* NaAl7Cr7Sb8TeO48 in Cmm2: r²SCAN+U average volume per atom 10 A^3/atom
* triclinic PtCu8 in P-1, No. 2: DFT (r2SCAN) shear modulus G 55 GPa, modulus of elasticity 149 GPa
* monoclinic Ca3Gd9Al13Si7O44N4 in C2, No. 5: DFT (r2SCAN) crystallographic density Dx 5.43 g cm⁻³, energy relative to the most stable decomposition products 39 meV/atom, cohesive energy of the solid 6.57 eV atom⁻¹
* trigonal Ga36AsN35 in P3m1, No. 156: DFT (r2SCAN) average volume per atom 12 A^3/atom
* YMgPd2 in Fm-3m: DFT (r2SCAN) net magnetic moment μ 0.0 μB per atom
* orthorhombic NaZr2N3 in Immm, No. 71: DFT (r2SCAN) average volume per atom 12 A^3/atom
* orthorhombic MnO2 (manganese(IV) oxide) in Pnma, No. 62: r²SCAN+rVV10 net magnetic moment μ 0.0 μB per atom
* orthorhombic Sr5Mg24Ge18 in Cmmm, No. 65: DFT (r2SCAN) shear modulus G 40 GPa, modulus of elasticity 96 GPa